DFT results

At the TASK level, an O vacancy with 2 N in place of 2 O beside it near the interface of amorphous HfO2 on amorphous In2O3 (1.0 Å into the amorphous HfO2 from interface 1) (remark: one site in one model; involves a charge at which two N have bonded as N2 or its anion; the defect moves or rebonds away from this site; includes a wider rearrangement of the stack; an unsure charge correction; its depth differs with its charge; the same calculation in HSE06 missed its lab check) shows a +5/+2 trap level above the valence band edge of amorphous In$_{2}$O$_{3}$ of 1.90 eV.